DFT results

crystal & space group & system & experiment & method & remark & result \\
\hline
2H-WTe$_2$ & - & - & - & HSE06 & - & computed minimum direct energy gap 1.355 eV \\
HgCdSe$_2$ & R3m, rhombohedral & - & - & HSE12s & - & computed minimum direct energy gap 0.567 eV \\
Mg$_2$In$_3$AlO$_8$ & R$\bar{3}$m, rhombohedral & on the lattice of Cd2In3AlO8 & - & evGW0@PBEsol & - & computed minimum direct energy gap 3.454 eV \\
KTl$_2$InBr$_4$ & P2/m, monoclinic & -0.8% biaxial strain in the (100) plane & - & r2SCAN+rVV10+SOC & - & computed minimum direct energy gap 1.875 eV \\
MgAl$_2$Se$_4$ & I$\bar{4}$, tetragonal & - & - & HSE06 & - & computed minimum direct energy gap 3.731 eV; G$_{VRH}$ 20.74 GPa; VRH Young's modulus 52.34 GPa; elastic modulus C$_{11}$ 54.33 GPa; elastic modulus C$_{12}$ 23.32 GPa; elastic modulus C$_{13}$ 30.68 GPa \\
RbMgSb & P4/nmm, tetragonal & - & - & DD-PBE0 & - & computed minimum direct energy gap 1.893 eV \\
Sr4MgSe5 & R-3m & - & - & PBEsol & - & computed minimum direct energy gap 2.390 eV \\
AgCd2InO4 & I-42m & - & - & HISS & - & computed minimum direct energy gap 1.589 eV; directionally averaged hole effective mass (harmonic mean) 1.092 m_0 \\
CuAu-ordered CuAlSe2 & P-4m2 & -1.6% uniaxial strain along [110] & unstrained CuAlSe2 (chalcopyrite, I-42d): band gap 2.7 eV (direct) & GW (G0W0@HSE06) & doubtful: the cell may not be fully relaxed & computed minimum direct energy gap 2.385 eV \\
Rb$_3$AuSeS & R3c, rhombohedral & on the lattice of K3AuSeS & - & HSE06 & - & computed minimum direct energy gap 3.372 eV \\
Zn$_5$S$_4$Se & R3m, rhombohedral & - & - & PBEsol+D3(BJ) & - & computed minimum direct energy gap 1.819 eV \\
Na$_4$TlI$_5$ & Immm, orthorhombic & - & - & HSE06 & - & computed minimum direct energy gap 3.857 eV \\